Computed values

With r2SCAN meta-GGA, we obtain for Na2Cu2SeS [P-6m2] a magnetic moment of 0.00 μB/atom.

Calculations on intermetallic NaCo2In9 [P6/mmm] with r2SCAN meta-GGA (remark: the magnetic order is undecided) yield a magnetic moment of 0.00 μB/atom.

With r2SCAN+U, we obtain for CoGaAlO4 (cobalt gallium aluminum oxide) [Imma] a magnetic moment of 0.00 μB/atom.

Calculations on Tl2CoF4 (thallium cobalt fluoride) [I4/mmm] with r2SCAN meta-GGA yield a magnetic moment of 0.00 μB/atom.

Calculations on NiC4N3 [Fmmm] with r2SCAN+rVV10 yield a magnetic moment of 0.00 μB/atom.

With r2SCAN+rVV10, we obtain for HfTiN2Cl2 [Pmm2] a magnetic moment of 0.00 μB/atom.

With r2SCAN meta-GGA, we obtain for NbPb8Se (niobium lead selenide) [P-3m1] a magnetic moment of 0.00 μB/atom.

With r2SCAN meta-GGA, we obtain for WCoB2 (tungsten cobalt boride) [Pnma] a magnetic moment of 0.00 μB/atom.